{"formula": "Ag2CdPbS2Se2", "sg": "Fmm2", "xc": "PET-OMAD-S (machine-learned potential)", "remark": "without LO-TO splitting", "highest optical phonon frequency at Γ [cm^-1]": 263}
{"formula": "Ba2AgO2F", "sg": "R-3m", "xc": "DFT (r2SCAN)", "formation energy per atom [eV per atom]": -2.5}
{"formula": "In4Ga2As3Sb3", "sg": "P3m1", "case": "uniaxially strained by +1% along [1-100]", "xc": "DFT (PBEsol)", "lowest zone-centre optic mode frequency (negative when imaginary) [cm^-1]": 23.75}
{"formula": "SnGe3Si6", "sg": "I-4m2", "case": "-3% uniaxial strain along [110]", "xc": "PET-MAD-S 1.6 (machine-learned potential)", "atomic volume [Å^3/atom]": 22}
{"formula": "KNbS3", "sg": "R-3", "xc": "DFT (PBEsol)", "formation energy per atom [eV per atom]": -1.1}
{"formula": "CsCuS", "sg": "Cmcm", "xc": "MS-PBEl", "formation energy per atom [eV per atom]": -0.7}
{"formula": "Mg7Sn", "sg": "Fm-3m", "xc": "DFT (r2SCAN)", "density ρ [g/cm3]": 2.652, "average nearest-neighbor distance [Å]": 3.174, "unit cell dimension a [Å]": 8.977, "mean Sn-site bond distance (CN = 12) [Å]": 3.174}
{"formula": "BaAu2AgZn2", "sg": "P-3m1", "xc": "WC", "atomic volume [Å^3/atom]": 22}
{"formula": "ordered Hf0.2Ti0.8S2", "sg": "C2/m", "xc": "r2SCAN+rVV10", "lowest zone-centre optic mode frequency (negative when imaginary) [cm^-1]": 14.31}
{"formula": "MoAl", "sg": "Cm", "xc": "DFT (PBEsol)", "formation energy per atom [eV per atom]": -0.1}
{"formula": "Cs2ZnO2", "sg": "I4/mmm", "xc": "DFT (r2SCAN)", "remark": "doubtful", "directionally averaged hole effective mass (harmonic mean) [mₑ]": 2.002}
{"formula": "PtGeS", "sg": "P213", "xc": "GAM", "atomic volume [Å^3/atom]": 18}
{"formula": "double perovskite Ca2LaTaO6", "xc": "optB86b-vdW", "computed Eg [eV]": 4.0}
{"formula": "ordered Ba1.5Ca1.5SrTa2O9", "sg": "P-6", "xc": "DFT-LDA", "remark": "doubtful: it includes the strain energy of another functional's geometry", "formation energy per atom [eV per atom]": -3.3}
{"formula": "La2Ag2SiZn", "sg": "P3m1", "xc": "DFT (r2SCAN)", "atomic volume [Å^3/atom]": 24}
{"formula": "In2Al2NSb3", "sg": "Amm2", "xc": "DFT-LDA", "remark": "without LO-TO splitting", "highest optical phonon frequency at Γ [cm^-1]": 882}